Computed values

formula & space group & case & theory & remark & surface energy σ [J m⁻²] \\
\hline
tetragonal Ag7Al(100) & No. 139 & 10.1 Å slab & EAM (force field) & - & 0.99 \\
TiVO4 & Pmma & (110) surface, 4.0 Å film & WC & doubtful: it includes the strain energy of another functional's geometry & 1.54 \\
VCo3 & Pm-3m & (311) surface, 6.3 Å film & MACE-MPA-0 (machine-learned potential) & - & 2.92 \\
orthorhombic Bi2Co2ScTa(110) & No. 31 & 7.7 Å slab & SevenNet-0 (machine-learned potential) & - & 1.30 \\
tetragonal La4Se5Y(001) & No. 87 & 11.9 Å slab & SevenNet-l3i5 (machine-learned potential) & - & 0.37 \\
Au4CuGa & Cmmm & (100) surface, 8.3 Å film & AM05 & doubtful: it includes the strain energy of another functional's geometry & 1.35 \\
tetragonal Cu2O(100) & No. 96 & 3.7 Å slab & PBEsol & doubtful: a label or description may not fit the structure that was computed & 0.58 \\
Heusler HfPd2Sn & Fm-3m & (110) surface, 11.5 Å film & r2SCAN+SOC & doubtful: it includes the strain energy of another functional's geometry & 1.38 \\